First-principles data

Ti2YS (R3m)
functional: HSE06
average DOS within approximately ±0.2 eV of the Fermi level: 0.829 states/eV per atom
mean Fermi velocity ⟨v_F⟩: 2.413 10⁵ m/s

tetragonal Nb4Si3GeS4 (No. 121)
functional: r2SCAN+rVV10
average DOS within approximately ±0.4 eV of the Fermi level: 0.431 states/eV per atom

monoclinic TaNS (No. 12)
functional: r2SCAN
remark: without LO-TO splitting
highest Γ-point phonon frequency: 869 1/cm

Pb2ZrHfO6 (R3m)
functional: r2SCAN-L
remark: doubtful
hole eff. mass (directional harmonic avg.): 0.917 m_0